DFT results

Q: What does r2SCAN give for O interstitial near the GeO2–Ge(001) interface (z = 5.2 Å into a-GeO2 (z = 0 at interface 1), bonding neighbors: q = 0, 1 Ge + 1 O, and q = -2, 2 Ge) (remark: one site in one model; shallow levels aren't counted; the defect moves or rebonds away from this site; its depth differs with its charge)?
A: The most stable charge state over the full Ge bandgap is -2 e.

Task: estimate the HSE06 result for the Ge dangling bond backed by Ge_2O, with added SH, in the interface region of Al2O3 on a Ge(001) substrate (interface 1 (Al2O3 on the upper Ge(001) face), 0.8 Å into the Ge) (remark: one site in one model; shallow levels aren't counted; a lower structure may be missing).
Answer: most stable charge state over the full Ge bandgap 0.00 e

Task: estimate the r2SCAN result for O interstitial near the HfO2–Ge(001) interface (5.9 Å into the amorphous HfO2 from interface 1, the upper (001) face of Ge against HfO2, bonded to 3 Hf + 1 O at charge 0, bonded to 3 Hf at charge -2) (remark: one site in one model; shallow levels aren't counted; includes a wider rearrangement of the stack; the defect moves or rebonds away from this site; its depth differs with its charge).
Answer: most stable charge state over the full Ge bandgap -2 e